At the HSE06 hybrid DFT level, Mg on Si's site next to P on Si's site in alpha-quartz SiO2 in P3221 (charge 0, spin 1/2, about C1 symmetry, nucleus: O with 1 Si at 1.56 Å and 1 Mg at 1.83 Å, 3.05 Å from the atom with the most spin) (remark: HSE06, which gave the structure, may spread the hole too far) shows an oxygen-17 hyperfine interaction tensor eigenvalue closest to zero of 2.91 MHz, a ¹⁷O principal hyperfine coupling constant (middle by magnitude) of 3.22 MHz, a largest-magnitude principal value of the ¹⁷O hyperfine tensor of -11.0 MHz and a core contribution to the ¹⁷O Fermi contact term of 3.83 MHz.